Calculated properties

Pt5NiAs (space group P4/mmm); MACE-MPA-0 (machine-learned potential); polycrystalline shear modulus in the Voigt-Reuss-Hill approximation: 62.75 GPa; VRH Young's modulus: 171.8 GPa; Poisson's ratio νH in the Hill approximation: 0.369; aggregate compressional wave velocity VP: 4.238 km s⁻¹; transverse sound velocity vt of the polycrystalline aggregate: 1.933 km s⁻¹; Debye temperature ΘD from the average sound velocity: 259.2 K
Ag2NiSnS4 (space group I-4); PET-OMat-S (machine-learned potential); polycrystalline shear modulus in the Voigt-Reuss-Hill approximation: 13.34 GPa; VRH Young's modulus: 37.08 GPa; maximum zone-centre phonon frequency ω_max of the modelled cell: 304.7 cm⁻¹; Poisson's ratio νH in the Hill approximation: 0.390
Tl2SnSe3 (space group P-1); PET-OMAD-S (machine-learned potential); polycrystalline shear modulus in the Voigt-Reuss-Hill approximation: 7.16 GPa; VRH Young's modulus: 19.06 GPa; Poisson's ratio νH in the Hill approximation: 0.330; aggregate compressional wave velocity VP: 1.975 km s⁻¹; transverse sound velocity vt of the polycrystalline aggregate: 0.995 km s⁻¹; Debye temperature ΘD from the average sound velocity: 107.8 K
Zr2Pd2InBi (space group I-42d); PET-OMAD-S (machine-learned potential); polycrystalline shear modulus in the Voigt-Reuss-Hill approximation: 48.56 GPa; VRH Young's modulus: 127.2 GPa; C11: 171.3 GPa; C12: 84.23 GPa; C13: 81.20 GPa; C33: 170.5 GPa
Ta3TiC2Ge2 (space group P3m1); PET-OMat-S (machine-learned potential); polycrystalline shear modulus in the Voigt-Reuss-Hill approximation: 106.2 GPa; VRH Young's modulus: 268.8 GPa; C11: 290.9 GPa; C12: 115.8 GPa; C13: 146.4 GPa; C33: 324.8 GPa
Cs2KPb2Cl8 (space group P-1); PET-MAD-S 1.6 (machine-learned potential); polycrystalline shear modulus in the Voigt-Reuss-Hill approximation: 5.38 GPa; VRH Young's modulus: 13.45 GPa; Poisson's ratio νH in the Hill approximation: 0.251; aggregate compressional wave velocity VP: 2.441 km s⁻¹; transverse sound velocity vt of the polycrystalline aggregate: 1.408 km s⁻¹; Debye temperature ΘD from the average sound velocity: 128.8 K
Hf3TaC2N2 (space group R-3m); PET-OMat-S (machine-learned potential); polycrystalline shear modulus in the Voigt-Reuss-Hill approximation: 160.6 GPa; VRH Young's modulus: 399.9 GPa; C11: 467.1 GPa; C12: 142.5 GPa; C13: 174.5 GPa; C33: 439.0 GPa
Cr3Pt4Cu (space group P4/mmm); SevenNet-l3i5 (machine-learned potential) (remark: not the ground state); polycrystalline shear modulus in the Voigt-Reuss-Hill approximation: 78.09 GPa; VRH Young's modulus: 201.7 GPa; C11: 284.2 GPa; C12: 83.58 GPa; C13: 115.9 GPa; C33: 250.3 GPa